Calculated properties

Compound	Space group	Functional	Theoretical VBM–CBM gap [eV]
SnGeO4	Pnc2, No. 30	HSE03	2.93